formula, symmetry, method, result, observed
Ag2CuF4, Cmmm, r2SCAN meta-GGA, magnetisation μ_0M 0.12 T; spin polarization of the density of states at the Fermi level -65 %, -
Ni3FeP4O16, No. 6, r²SCAN+U, magnetisation μ_0M 0.36 T; spin polarization of the density of states at the Fermi level 99 %, -
IrCo2Cr, No. 63, r2SCAN meta-GGA, magnetisation μ_0M 0.23 T; spin polarization of the density of states at the Fermi level -46 %, -
TaNi4B2, Cmmm, r2SCAN meta-GGA, magnetisation μ_0M 0.10 T; spin polarization of the density of states at the Fermi level -22 %, -
RhCu3F9, No. 9, r²SCAN+U, magnetisation μ_0M 0.071 T, -
Co2Ti3, No. 123, r2SCAN meta-GGA, magnetisation μ_0M 0.27 T; spin polarization of the density of states at the Fermi level 48 %, -
Fe4Ni4Rh5, I4/m, r2SCAN meta-GGA, magnetisation μ_0M 1.37 T; spin polarization of the density of states at the Fermi level -28 %, -
Ir3FeBa2O12, No. 166, r2SCAN meta-GGA, magnetisation μ_0M 0.049 T; spin polarization of the density of states at the Fermi level -80 %, -
Y3GdS6, No. 11, r2SCAN meta-GGA, magnetisation μ_0M 0.35 T, -
UY3O7, No. 63, r²SCAN+U, magnetisation μ_0M 0.075 T, -
CeHICl, No. 186, r²SCAN+rVV10, magnetisation μ_0M 0.11 T, -
NbCrP, Pnma, r2SCAN meta-GGA, magnetisation μ_0M 0.53 T; spin polarization of the density of states at the Fermi level -3 %, -
PuU2Ba3S9, No. 12, r²SCAN+rVV10, magnetisation μ_0M 0.22 T; spin polarization of the density of states at the Fermi level 100 %, -
MnCoGe, P-62m, r2SCAN meta-GGA, magnetisation μ_0M 1.26 T; spin polarization of the density of states at the Fermi level 0.0 %, "MnCoGe (TiNiSi type, Pnma): saturation moment per atom 1.38 μB"
PdGeIrO6, P-31c, r2SCAN meta-GGA, magnetisation μ_0M 0.13 T; spin polarization of the density of states at the Fermi level -98 %, -
Os2Ba6ON6, No. 148, r2SCAN meta-GGA, magnetisation μ_0M 0.071 T; spin polarization of the density of states at the Fermi level 100 %, -
SrFeNpO5, C2/c, r²SCAN+U, magnetisation μ_0M 0.48 T, -
Al4FeMg, No. 51, r2SCAN meta-GGA, magnetisation μ_0M 0.12 T; spin polarization of the density of states at the Fermi level -4 %, -
Cu2FeTi3(PO4)6, P1, r²SCAN+U, magnetisation μ_0M 0.16 T; spin polarization of the density of states at the Fermi level -100 %, -
GaHgF6, No. 2, r2SCAN meta-GGA, magnetisation μ_0M 0.11 T, -
SrScB2O6, No. 148, r2SCAN meta-GGA, magnetisation μ_0M 0.095 T; spin polarization of the density of states at the Fermi level -100 %, -
AlFe2La2, No. 127, r2SCAN meta-GGA, magnetisation μ_0M 0.42 T; spin polarization of the density of states at the Fermi level -3 %, -
Pu3YCs2O12, No. 12, r2SCAN meta-GGA, magnetisation μ_0M 0.17 T, -
NiCo, No. 166, r2SCAN meta-GGA, magnetisation μ_0M 1.39 T; spin polarization of the density of states at the Fermi level -73 %, "Co0.5Ni0.5 (alloy, fcc, Fm-3m): saturation moment per atom 1.173 μB (298 K)"
V2NbGe6, No. 21, r2SCAN meta-GGA, magnetisation μ_0M 0.084 T; spin polarization of the density of states at the Fermi level 21 %, -
USrTlBr6, No. 163, r²SCAN+U, magnetisation μ_0M 0.096 T, -
Pd6FeMn, No. 123, r2SCAN meta-GGA, magnetisation μ_0M 0.93 T; spin polarization of the density of states at the Fermi level -45 %, -
SnRhLa3, No. 38, r2SCAN meta-GGA, magnetisation μ_0M 0.018 T; spin polarization of the density of states at the Fermi level -10 %, -
Au2Y3Si3, No. 63, r2SCAN meta-GGA, magnetisation μ_0M 0.079 T; spin polarization of the density of states at the Fermi level 22 %, -
Ge2W9O27, No. 8, r²SCAN+U, magnetisation μ_0M 0.003 T; spin polarization of the density of states at the Fermi level 3 %, -
Zn3Pd4Mn, No. 47, r2SCAN meta-GGA, magnetisation μ_0M 0.48 T; spin polarization of the density of states at the Fermi level -20 %, -
Al2Ir2CoMnTi2, No. 115, r2SCAN meta-GGA, magnetisation μ_0M 0.18 T; spin polarization of the density of states at the Fermi level -33 %, -